Calculated properties

GeSb$_2$Te$_4$ in R$\bar{3}$m, tin on the antimony site (Sn$_{\mathrm{Sb}}$), 1 in 8 / DFT-PBE / density of states within about 0.4 eV of the Fermi level 0.415 states/eV per atom
S$_8$SnTiW$_2$ in C2/m / DFT-PBEsol / density of states within about 0.4 eV of the Fermi level 0.403 states/eV per atom
TaRu in R-3m / DFT-PBEsol / density of states within about 0.4 eV of the Fermi level 1.105 states/eV per atom
C$_2$MoTa in P$\bar{6}$m2, neutral hydrogen interstitial (H$_{\mathrm{i}}$), 36-atom cell / DFT-r2SCAN / density of states within about 0.4 eV of the Fermi level 0.459 states/eV per atom
FeNi$_4$Pd$_2$Pt in P4mm, aluminum on the platinum site (Al$_{\mathrm{Pt}}$), 1 in 4 / DFT-PBEsol / density of states within about 0.4 eV of the Fermi level 1.107 states/eV per atom / spin polarisation near the Fermi level -41.41 % / net spin moment of the cell 23.64 μB / largest spin moment on one atom 2.961 μB
CMoW in P2$_1$2$_1$2, neutral vacancy on the carbon sublattice (V$_{\mathrm{C}}$) (next to 4 Mo and 2 W), 24-atom cell / DFT-r2SCAN / density of states within about 0.4 eV of the Fermi level 0.507 states/eV per atom
Hg$_2$Mg in I4/mmm, neutral vacancy on the mercury sublattice (V$_{\mathrm{Hg}}$), 27-atom cell / DFT-PBE / density of states within about 0.4 eV of the Fermi level 0.354 states/eV per atom
CuSi$_2$Zr in P4/nmm, neutral vacancy on the silicon sublattice (V$_{\mathrm{Si}}$) (4-fold site), 32-atom cell / DFT-r2SCAN (remark: doubtful) / density of states within about 0.4 eV of the Fermi level 0.384 states/eV per atom